Calculated properties

Q: What does G0W0@ωB97X-D3(BJ)//ωB97X-D3(BJ) give for gaseous WF4Cl (name: chlorotetrafluorotungsten) (remark: not checked against measurements)?
A: The electron binding energy of occupied level 19, numbered downward from the highest with degenerate levels taken together is 18.8 eV, the electron binding energy of occupied level 20, numbered downward from the highest with degenerate levels taken together is 26.0 eV, the electron binding energy of occupied level 21, numbered downward from the highest with degenerate levels taken together is 35.9 eV, the electron binding energy of occupied level 22, numbered downward from the highest with degenerate levels taken together is 36.6 eV, the electron binding energy of occupied level 23, numbered downward from the highest with degenerate levels taken together is 37.4 eV and the electron binding energy of occupied level 24, numbered downward from the highest with degenerate levels taken together is 38.2 eV.

Task: estimate the G0W0@ωB97X-D3(BJ)//ωB97X-D3(BJ) result for gaseous RhCp(CO)(PMe3) (name: carbonyl(cyclopentadienyl)(trimethylphosphine)rhodium) (remark: not checked against measurements).
Answer: electron binding energy of occupied level 19, numbered downward from the highest with degenerate levels taken together 15.6 eV, electron binding energy of occupied level 20, numbered downward from the highest with degenerate levels taken together 17.3 eV, electron binding energy of occupied level 21, numbered downward from the highest with degenerate levels taken together 17.7 eV, electron binding energy of occupied level 22, numbered downward from the highest with degenerate levels taken together 17.7 eV, electron binding energy of occupied level 23, numbered downward from the highest with degenerate levels taken together 18.2 eV and electron binding energy of occupied level 24, numbered downward from the highest with degenerate levels taken together 22.2 eV

Q: What does G0W0@ωB97X-D3(BJ)//ωB97X-D3(BJ) give for gaseous NbCl4(NEtMe) (name: tetrachloro(ethylmethylamido)niobium) (remark: not checked against measurements)?
A: The electron binding energy of occupied level 19, numbered downward from the highest with degenerate levels taken together is 24.2 eV, the electron binding energy of occupied level 20, numbered downward from the highest with degenerate levels taken together is 24.3 eV, the electron binding energy of occupied level 21, numbered downward from the highest with degenerate levels taken together is 24.7 eV, the electron binding energy of occupied level 22, numbered downward from the highest with degenerate levels taken together is 24.8 eV and the electron binding energy of occupied level 23, numbered downward from the highest with degenerate levels taken together is 28.7 eV.

Task: estimate the G0W0@ωB97X-D3(BJ)//ωB97X-D3(BJ) result for gaseous Zn(MeCp) (name: (methylcyclopentadienyl)zinc) (remark: not checked against measurements).
Answer: electron binding energy of occupied level 19, numbered downward from the highest with degenerate levels taken together 26.8 eV

Q: What does G0W0@ωB97X-D3(BJ)//ωB97X-D3(BJ) give for gaseous Cu(NH2)(acac) (name: (acetylacetonato)(amido)copper) (remark: not checked against measurements)?
A: The electron binding energy of occupied level 19, numbered downward from the highest with degenerate levels taken together is 13.2 eV, the electron binding energy of occupied level 20, numbered downward from the highest with degenerate levels taken together is 13.5 eV, the electron binding energy of occupied level 21, numbered downward from the highest with degenerate levels taken together is 13.7 eV, the electron binding energy of occupied level 22, numbered downward from the highest with degenerate levels taken together is 14.0 eV, the electron binding energy of occupied level 23, numbered downward from the highest with degenerate levels taken together is 14.1 eV and the electron binding energy of occupied level 24, numbered downward from the highest with degenerate levels taken together is 14.2 eV.

Task: estimate the G0W0@ωB97X-D3(BJ)//ωB97X-D3(BJ) result for gaseous Ti(NMe2)3(SMe) (name: tris(dimethylamido)(methanethiolato)titanium) (remark: not checked against measurements).
Answer: electron binding energy of occupied level 19, numbered downward from the highest with degenerate levels taken together 23.2 eV and electron binding energy of occupied level 20, numbered downward from the highest with degenerate levels taken together 27.1 eV

Task: estimate the G0W0@ωB97X-D3(BJ)//ωB97X-D3(BJ) result for gaseous Ni(OH)(acac) (name: (acetylacetonato)(hydroxo)nickel) (remark: not checked against measurements).
Answer: electron binding energy of occupied level 19, numbered downward from the highest with degenerate levels taken together 13.4 eV, electron binding energy of occupied level 20, numbered downward from the highest with degenerate levels taken together 14.0 eV, electron binding energy of occupied level 21, numbered downward from the highest with degenerate levels taken together 14.1 eV, electron binding energy of occupied level 22, numbered downward from the highest with degenerate levels taken together 14.2 eV, electron binding energy of occupied level 23, numbered downward from the highest with degenerate levels taken together 14.5 eV and electron binding energy of occupied level 24, numbered downward from the highest with degenerate levels taken together 14.5 eV

Task: estimate the G0W0@ωB97X-D3(BJ)//ωB97X-D3(BJ) result for gaseous Mn(MeCp)(CO)3 (name: tricarbonyl(methylcyclopentadienyl)manganese) (remark: not checked against measurements).
Answer: electron binding energy of occupied level 19, numbered downward from the highest with degenerate levels taken together 21.9 eV, electron binding energy of occupied level 20, numbered downward from the highest with degenerate levels taken together 22.9 eV, electron binding energy of occupied level 21, numbered downward from the highest with degenerate levels taken together 24.4 eV, electron binding energy of occupied level 22, numbered downward from the highest with degenerate levels taken together 27.6 eV and electron binding energy of occupied level 23, numbered downward from the highest with degenerate levels taken together 34.1 eV

Q: What does G0W0@ωB97X-D3(BJ)//ωB97X-D3(BJ) give for gaseous Ge(NH2)(dmamp) (name: amido(1-dimethylamino-2-methyl-2-propoxo)germanium) (remark: not checked against measurements)?
A: The electron binding energy of occupied level 19, numbered downward from the highest with degenerate levels taken together is 20.3 eV, the electron binding energy of occupied level 20, numbered downward from the highest with degenerate levels taken together is 22.3 eV, the electron binding energy of occupied level 21, numbered downward from the highest with degenerate levels taken together is 22.9 eV, the electron binding energy of occupied level 22, numbered downward from the highest with degenerate levels taken together is 23.4 eV, the electron binding energy of occupied level 23, numbered downward from the highest with degenerate levels taken together is 24.5 eV and the electron binding energy of occupied level 24, numbered downward from the highest with degenerate levels taken together is 25.4 eV.

Q: What does G0W0@ωB97X-D3(BJ)//ωB97X-D3(BJ) give for gaseous Ru(dmpd) (name: (2,4-dimethylpentadienyl)ruthenium) (remark: not checked against measurements)?
A: The electron binding energy of occupied level 19, numbered downward from the highest with degenerate levels taken together is 16.9 eV, the electron binding energy of occupied level 20, numbered downward from the highest with degenerate levels taken together is 18.5 eV, the electron binding energy of occupied level 21, numbered downward from the highest with degenerate levels taken together is 21.6 eV, the electron binding energy of occupied level 22, numbered downward from the highest with degenerate levels taken together is 22.3 eV, the electron binding energy of occupied level 23, numbered downward from the highest with degenerate levels taken together is 24.4 eV and the electron binding energy of occupied level 24, numbered downward from the highest with degenerate levels taken together is 25.7 eV.

Task: estimate the G0W0@ωB97X-D3(BJ)//ωB97X-D3(BJ) result for gaseous PdCl2(PMe3) (name: dichloro(trimethylphosphine)palladium) (remark: not checked against measurements).
Answer: electron binding energy of occupied level 19, numbered downward from the highest with degenerate levels taken together 23.5 eV and electron binding energy of occupied level 20, numbered downward from the highest with degenerate levels taken together 25.7 eV

Q: What does G0W0@ωB97X-D3(BJ)//ωB97X-D3(BJ) give for gaseous PdCp(NH2) (name: amido(cyclopentadienyl)palladium) (remark: not checked against measurements)?
A: The electron binding energy of occupied level 19, numbered downward from the highest with degenerate levels taken together is 27.0 eV.